DFT results

At the r²SCAN+SOC level, Au6Sc5Ti (space group #71) shows a Ti orbital moment for magnetization along the c axis of -0.022 Bohr magnetons and an orbital moment per Ti atom (M ∥ a) of -0.017 Bohr magnetons.